Calculated properties

1. CaBi3Fe3TiO12 (space group R3): r2SCAN meta-GGA cell volume per atom 12 A^3/atom
2. NiAs-type NbS (space group P63/mmc), -1.5% uniaxial strain along [11-20]: MACE-MPA-0 (machine-learned potential) E(ε) − E(0) 1.702 meV per atom, tension-positive uniaxial stress -2.372 GPa
3. Zr8W (space group I4/mmm), +1% biaxial strain in the (001) plane: r2SCAN meta-GGA unit cell dimension a 10.95 Å, lattice parameter c 3.365 Å, density 7.527 g/cc, average nearest-neighbor distance 2.974 Å, smallest first-neighbour distance of zirconium 2.886 Å, largest Zr–ligand distance in the first coordination shell 3.818 Å
4. K2BaTa2O7 (space group I4/mmm): HSE06 hybrid DFT density 6.473 g/cc, average nearest-neighbor distance 2.157 Å, unit cell dimension a 4.007 Å, lattice parameter c 22.03 Å, mean bond length between the Ba site and its 12 nearest neighbours 2.833 Å
5. CoPtNi2Cu4 (space group I4mm): PET-OMat-S (machine-learned potential) (remark: without LO-TO splitting) ω_max(Γ) 259 cm-1
6. C8H7NS2 (space group P21): r²SCAN+D3(BJ) (remark: doubtful) conduction-band effective mass 4.05 m0
7. Mo4GaTe4Se4 (space group F-43m), -1.5% biaxial strain in the (001) plane: HSE06 hybrid DFT largest atomic spin magnetic moment 0.236 μB
8. MoMnFeZn (space group F-43m), -4.5% biaxial strain in the (001) plane: DFT-LDA total magnetic moment per atom 0.2 μ_B/atom